DFT results

## ZnCdMg2Se2S2 (space group Amm2)
r2SCAN+D3(BJ)-ATM results
remark: doubtful: it includes the strain energy of another functional's geometry
energy of mixing from Mg2CdZnSe4 and Mg2CdZnS4 in the Amm2 structure: 7.868 meV/atom